Computed values

| compound | case | method | remark | quadrupole coupling C_Q of ¹⁷O [MHz] | field-gradient asymmetry η |
|---|---|---|---|---|---|
| InGaZnO4 (amorphous, low density, 5.53 g/cm³) | O atom (bonded to 2 In, 1 Ga and 1 Zn; 3.88 Å from the defect) at an O vacancy holding one H (charge +1; as H on metal; the missing O was bonded to 2 In and 1 Ga; nearest metals Ga at 2.0 Å, In at 2.1 Å, In at 2.7 Å, Ga at 3.0 Å and Zn at 3.3 Å) | r2SCAN | such values missed their lab check; a learned potential made the glass | 2.56 | 0.59 |